BaZn2Al (11-20) surface (R-3m), thickness t = 4.4 Å by SevenNet-l3i5 (machine-learned potential) -> surface energy 0.51 J/m2
Au6AgIn3 (P21/m) by DFT (r2SCAN) -> formation enthalpy -0.17 eV/atom
AlBiO4 (Cmmm), V(Al)⁰, 24-atom simulation cell by rMS-RPBEl -> calculated energy separation between the highest filled and lowest empty states 0.000 eV
ZrTeSe4 (P2/m), 2D sheet, 2L by r2SCAN+D3(BJ) -> calculated band gap 1.13 eV
Mg2Cd3Se2Te3 (F222) by DFT (r2SCAN) -> calculated band gap 1.62 eV
YMn2Si2 (I4/mmm), Ga(Si), Ga doping level: 10% by AM05 -> density of electronic states g(E) within roughly 0.4 eV on either side of the Fermi level 0.663 states/eV per atom, spin polarization P close to the Fermi level -10.73 %, total magnetic moment per cell 17.58 μ_B, maximum atom-resolved spin moment 1.930 μ_B
MgYRh (P31m) by r2SCAN-L -> density of electronic states g(E) within roughly 0.4 eV on either side of the Fermi level 0.557 states/eV per atom
Ta4GaC3 (P63/mmc) by DFT (LDA) (remark: doubtful: it includes the strain energy of another functional's geometry) -> formation enthalpy -0.64 eV/atom
PtCoO2 delafossite, Ag(Pt), Ag doping level: 25% by vdW-DF3-opt1 -> density of electronic states g(E) within roughly 0.4 eV on either side of the Fermi level 0.294 states/eV per atom
Ta2NiAl3 (R-3m), Si(Al), substitution level 1/12 by DFT-PBEsol -> density of electronic states g(E) within roughly 0.4 eV on either side of the Fermi level 0.492 states/eV per atom
Al4NP3 (R3m) by BEEF-vdW (remark: doubtful: it includes the strain energy of another functional's geometry) -> formation enthalpy -0.60 eV/atom
TiPdZn2 (F-43m), Ag(Pd), substitution level 1/8 by DFT (r2SCAN) -> energy of substitution 1.40 eV
TiAl8 (I4/mmm) by EAM (force field) (remark: without LO-TO splitting) -> maximum zone-center phonon frequency (no LO-TO splitting) 323 cm⁻¹
RhIn4 (001) surface (P4/mmm), thickness t = 6.0 Å by PET-MAD-S 1.6 (machine-learned potential) -> surface energy 0.65 J/m2
Ca2VO4, film with its surfaces parallel to the (010) planes, approximately 14 Å thick, indexed in the unit cell of the ordered structure by hybrid DFT (HSE06) -> calculated band gap 3.17 eV
Mo2Co2Ni3Si8 (R3m) by vdW-DF3-opt2 -> density of electronic states g(E) within roughly 0.4 eV on either side of the Fermi level 0.453 states/eV per atom